First-principles data

Compound  Case  Theory  Remark  Decadic logarithm of the reverse reaction rate constant, k in s⁻¹, at 400 °C
clean TiN(100)  reaction [C2H5O]* + MoF6 → F* + [C2H5O]MoF5 at a full inhibitor layer of ethanol (bound by EtOH → C2H5O* + ½ H2; 6.7 per nm²), 1.78 nm² surface unit cell, gas-phase pressure of 10 Pa  transition-state theory on rev-vdW-DF2//r²SCAN+rVV10  not checked against measurements; each molecule is taken to wait as the bound ion; from a constrained structure, not a true saddle; other bonds change too; with estimated vibrations  4.4
W(110) (clean surface)  reaction MoOF4 → MoF4* + O* at a full inhibitor layer of acetic acid (bound by AcOH → C2H3O2* + ½ H2; 7.4 per nm²), 1.48 nm² surface unit cell, gas-phase pressure of 10 Pa  transition-state theory on rev-vdW-DF2//r²SCAN+rVV10  not checked against measurements; each molecule is taken to wait as the bound ion; from a constrained structure, not a true saddle; the inhibitors move aside, over an unknown barrier; with estimated vibrations  -3.7